compound, space group, case, functional, remark, work function [eV]
SrCaPtAu(110) surface, F-43m, 7.6 Å film, HSE, -, 2.78
CaLa2Ni2(100) surface, Cmmm, 8.3 Å film, r²SCAN, "doubtful: the cells may differ in a second way, such as a distortion that only some of them made, so their differences needn't come from the stated change", 2.30